Computed values

[HSEsol] WCrFeAl (F4̄3m, no. 216): magnetization M = 0.25 μB/atom
[DFT-PBEsol] FePd₂Au (P4/mmm, no. 123), (110) face, 5.9 Å thick film: magnetization M = 0.96 μB/atom
[DFT-PBEsol] TiVO₄ (C2/m, no. 12), (001) face, 18.5 Å thick film: magnetization M = 0.17 μB/atom
[optPBE-vdW] Pt2PdNi6 (P42/mnm), (100) surface, 7.7 Å film: magnetization M = 0.61 μB/atom
[DFT-r2SCAN] Mn2Co (I41/amd) (remark: not the ground state; doubtful: it relaxed to a cell whose proportions differ from the given one's by over 8%): magnetization M = 3.16 μB/atom
[DFT-HSE06] Mo₃PdSe₈ (R3̄, no. 148): magnetization M = 0.33 μB/atom
[DFT (LDA)] NbCo₄Ag (F4̄3m, no. 216): magnetization M = 0.40 μB/atom
[DFT-r2SCAN] VPd₅ (Cmmm, no. 65), (010) face, 17.1 Å thick film: magnetization M = 0.22 μB/atom
[rVV10] VSn₃SSe₇ (Pm, no. 6), nanosheet, 1-layer: magnetization M = 0.05 μB/atom
[PBEsol+D4] B1 NpS, (001) face, 8.1 Å thick film: magnetization M = 2.02 μB/atom
[DFT-r2SCAN] Mn₄GaAl, film, in (100) orientation,, t_film ≈ 8 Å, surface ∥ parent {110}_tet: magnetization M = 1.90 μB/atom
[DFT-PBEsol] Pt₄NiAu (P4/mmm, no. 123) (remark: doubtful): magnetization M = 0.22 μB/atom
[r2SCAN+rVV10] MgY₂CoO₆ (R3̄, no. 148), (112̄0) face, 10.8 Å thick film: magnetization M = 0.20 μB/atom
[DFT-HSE06] Rb₂ReI₆ (Fm3̄m, no. 225), (111) face, 6.5 Å thick film (remark: not the ground state): magnetization M = 0.33 μB/atom
[DFT-PBEsol] Fe₃Co (P4/nmm, no. 129), (100) face, 8.4 Å thick film: magnetization M = 2.42 μB/atom
[vdW-DF] NiF₃ (R3̄, no. 148), (112̄0) face, 12.0 Å thick film: magnetization M = 0.25 μB/atom
[DFT (LDA)] CrIr₄, film, in (110) orientation,, film thickness ~8 Å, {210}-oriented with respect to the parent cubic axes: magnetization M = 0.08 μB/atom
[LDA+U] UNI (P4/nmm): magnetization M = 0.67 μB/atom
[DFT-r2SCAN] TaCo₃ (P6₃/mmc, no. 194), (0001) face, 4.1 Å thick film: magnetization M = 0.72 μB/atom
[DFT-PBEsol] Ti₄HF₇ (P4̄3m, no. 215): magnetization M = 0.67 μB/atom
[optB88-vdW] WC-type VC: magnetization M = 0.30 μB/atom
[DFT-PBEsol] Ir₂Co₃NiAl₂ (Pmmm, no. 47): magnetization M = 0.63 μB/atom
[HSE12s] VCo₂Ge (I4/mmm, no. 139): magnetization M = 0.77 μB/atom
[DFT-PBEsol] MnRh₂Al₃ (P4/mmm, no. 123), (101) face, 11.2 Å thick film: magnetization M = 0.35 μB/atom